DFT results

formula, case, method, remark, energy of the overall reaction per atom removed [eV]
amorphous form of AlF3, "reaction Al* + 3 F* + 2 Ga(NMe2)3(g) → Al vacancy + AlF(NMe2)2(g) + 2 GaF(NMe2)2(g) at a top Al atom (originally bonded to 5 F), surface unit cell of 1.39 nm²", rev-vdW-DF2//r2SCAN+rVV10, r2SCAN+rVV10 missed its lab check on which materials etch; one site of one small amorphous model, 4.21